Computed values

Compound, Symmetry, System, Theory, Remark, Result
diamond cubic elemental silicon, "Fd-3m, No. 227", "oxygen interstitial next to a nitrogen substitutional, charge +1, Cs symmetry, local vibrational mode: the 2nd highest of 3", r²SCAN, -, ν_harm 643 1/cm; vibrational wavenumber in the harmonic approximation using a cell with 64 sites and a single k point 645 1/cm; ¹⁸O-labelled mode wavenumber in the harmonic approximation (label replacing the ¹⁶O of the defect) 640 1/cm; harmonic LVM frequency (defect nitrogen as ¹⁵N instead of ¹⁴N) 641 1/cm
α-cristobalite SiO2(101) surface with 4.9 single silanol groups per nm², -, "band of the skeletal bend at CH bonded to two C and Ru (mixed with the antisymmetric Ru-C stretch of CH bonded to two C and Ru; one mode per cell) at the reacting site after the step O-H* + Ru(EtCp)(dmpd) → O-Ru(EtCp)* + Hdmpd (dmpd = 2,4-dimethylpentadienyl), 1.6 nm² cell", r2SCAN+rVV10, such values missed their lab check in r2SCAN+rVV10; the product may have lower forms, ν̃_harm 581 1/cm; ω_harm (D in place of H) 508 1/cm
α-aluminum(III) oxide, "R-3c, No. 167", "oxygen interstitial next to aluminum-site lanthanum, charge +1, C1 symmetry, local vibrational mode: the only one, mainly a stretch of O-O", RPBE at r2SCAN's lattice, "its lab check passed, but had no case like this", ν_harm 1081 1/cm
wurtzite GaN, P63mc, "P on N's site next to interstitial H, charge +1, Cs symmetry, local vibrational mode: the 3rd highest of 6 found about its light atoms", HSE06 at r2SCAN's lattice, the structure may be metastable in r2SCAN; may lie within the host's longitudinal optical band, ν_harm 763 1/cm
(-111) facet of monoclinic HfO2 hydroxylated to 2.3 terminal and 2.3 bridging OH sites per nm², -, "gain peak (mostly the C-H stretch of CH bonded to two C; the lower in wavenumber of 2 such) in the infrared difference spectrum (after less before, reacting groups only, field normal to the surface, 20 cm-1 line width) of the step OH* + aniline → NHPh* + H2O, 1.3 nm² cell", r2SCAN+rVV10, such values missed their lab check in r2SCAN+rVV10; the product may have lower forms, ν̃_harm 3158 1/cm
β-Si3N4(0001) with 6.0 NH2/nm² and 6.0 NH/nm², -, "band of the Si-N stretch of NH2 bonded to Si (mixed with the motion of the slab's own bonds; 3 modes per cell) at the reacting site before the step N-H* + MoCl5 → N-MoCl4* + HCl, 1.5 nm² cell", rev-vdW-DF2, such values missed their lab check in r2SCAN+rVV10, harmonic vibrational frequency (intensity-weighted average) 808 1/cm
clean Cu(111) surface, -, "band of the C-H stretch of CH bonded to two C (4 modes per cell) at the reacting site after the step aniline → NHPh* + H* (aniline dissociates at a bond to H), 0.9 nm² cell", rev-vdW-DF2, such values missed their lab check in r2SCAN+rVV10; the product may have lower forms, harmonic vibrational frequency (intensity-weighted average) 3088 1/cm
gaseous MnOCl2⁺, -, "quintet, rearranged, cation of: dichlorooxomanganese", ωB97X-D3(BJ), -, "harmonic vibrational wavenumber (mode 1 of 6, in increasing order) 74 1/cm; harmonic vibrational wavenumber (mode 2 of 6, in increasing order) 85 1/cm; harmonic vibrational wavenumber (mode 3 of 6, in increasing order) 246 1/cm; harmonic vibrational wavenumber (mode 4 of 6, in increasing order) 502 1/cm; harmonic vibrational wavenumber (mode 5 of 6, in increasing order) 594 1/cm; harmonic vibrational wavenumber (mode 6 of 6, in increasing order) 792 1/cm"
zinc-blende SiGe, "F-43m, No. 216", "hydrogen interstitial next to germanium-site phosphorus, an ordered alloy, charge 0, C3v symmetry, local vibrational mode: the highest of 4, mainly a stretch of Si-H", RPBE at r2SCAN's lattice, -, vibrational wavenumber in the harmonic approximation using a cell with 64 sites and a single k point 1708 1/cm
4H-carborundum, "P63mc, No. 186", "oxygen interstitial next to carbon-site boron, 4H polytype, charge +1, Cs symmetry, local vibrational mode: the 3rd highest of 4, mainly a stretch of Si-O, in a phonon gap", RPBE at r2SCAN's lattice, "its lab check passed, but had no case like this", ν_harm 671 1/cm
Ge(110) slab with H atoms on the remaining surface sites, -, "band of the bend of SiH bonded to two Cl and Ge (the higher in wavenumber of 2 such; one mode per cell) at the reacting site after the step SiH2Cl2(g) → SiHCl2* + H* (at two bonded surface atoms (bare Ge and bare Ge)), 1.4 nm² cell", r2SCAN+rVV10, the product may have lower forms, ν̃_harm 790 1/cm; ω_harm (D in place of H) 584 1/cm
wurtzite zinc monoxide, -, "hydrogen interstitial next to oxygen-site sulfur, charge +1, Cs symmetry, local vibrational mode: the highest of 4 found about its light atoms, mainly a stretch of O-H", RPBE at r2SCAN's lattice, further local modes may be missing, ν_harm 3336 1/cm